Compound & Space group & Method & V/N [Å3/atom] \\
\hline
Ba$_3$BN$_3$ & P4/mmm & r2SCAN+SOC & 21.1 \\